Simulation summary

- In impurity at the Σ9 (221)[1-10] symmetric tilt grain boundary in body-centered cubic Mo, one solute atom per 0.89 nm²: r²SCAN (remark: not checked against measurements) free-surface segregation energy from a substitutional site in bulk Mo (negative if bound) (solute left where the cleavage finds it) -2.22 eV
- Mg at the Mo/TiN coincidence phase boundary, (110) plane of Mo against the Ti-terminated (111) plane of TiN, one solute atom per 0.98 nm², matched at 14:13 surface cells, rotated by 0.8°, TiN strained by 0.2% and -2.7%: r²SCAN (remark: not checked against measurements; an idealized interface, with no sites tried inside the TiN) free-surface segregation energy from a substitutional site in bulk Mo (negative if bound) (solute on the TiN fracture surface) -1.06 eV
- fluorine at the coincidence-lattice interface of molybdenum (110) with the nitrogen-terminated (0001) face of WC-type TaN, one solute atom per 1.05 nm², matched at 15:14 surface cells, rotated by 0.4°, TaN strained by 1.4% and -0.7%: r²SCAN (remark: not checked against measurements; an idealized interface, with no sites tried inside the TaN; the fracture surfaces are metastable; the host has moments that may be an artifact) free-surface segregation energy from a substitutional site in bulk Mo (negative if bound) (solute on the Mo fracture surface) -5.88 eV